With r2SCAN, we obtain for Nb4VCN4 in No. 187 a ρ_ph(300 K) in the ab plane of 17.18 micro-ohm cm, a ρ_ph(300 K) along c of 90.03 micro-ohm cm, an electron-phonon coupling constant λ of 0.217 and an electron mean free path at room temperature of 9.472 nm.
With LDA, we obtain for SnSi2O6 in No. 5 an average high-frequency dielectric constant of 2.786 and a direction-averaged n(0) of 1.669.